{"formula": "AlInMgS4", "sg": "I-4", "xc": "r²SCAN + spin-orbit coupling", "valence-band spin splitting [meV]": 0.00, "spin splitting of the conduction band [meV]": 0.00}
{"formula": "SrTiB2O6", "sg": "R-3", "xc": "r²SCAN + spin-orbit coupling", "valence-band spin splitting [meV]": 0.00, "valence-band spin-splitting constant [eV Å]": 0.00, "spin splitting of the conduction band [meV]": 0.00, "conduction-band spin-splitting coefficient α [eV Å]": 0.00}
{"formula": "InLaPbCl6", "sg": "P-31c", "xc": "r²SCAN + spin-orbit coupling", "valence-band spin splitting [meV]": 0.00, "valence-band spin-splitting constant [eV Å]": 0.00, "spin splitting of the conduction band [meV]": 0.00, "conduction-band spin-splitting coefficient α [eV Å]": 0.00}
{"formula": "C17H10N2O4", "sg": "P-1", "xc": "r²SCAN + spin-orbit coupling", "valence-band spin splitting [meV]": 0.00, "valence-band spin-splitting constant [eV Å]": 0.00, "spin splitting of the conduction band [meV]": 0.00, "conduction-band spin-splitting coefficient α [eV Å]": 0.00}